First-principles data

Crystal; System; Functional; Remark; Common logarithm of the forward reaction rate coefficient (per second, from the adsorbed state) at 400 °C
amorphous SiO₂ surface with an OH density of 4.1 nm⁻²; "reaction O-H* + MoO2Cl2 → O-MoO2Cl* + HCl at a full inhibitor layer of 1,2,4-triazole (bound by triazole + OH* → C2H2N3* + H2O; 3.4 per nm²), 1.45 nm² periodic slab, gas held at 10 Pa"; transition-state theory on rev-vdW-DF2//r²SCAN+rVV10; "not checked against measurements; one patch of a glass that a learned potential made; the slab has a lower form; with estimated vibrations"; -5.6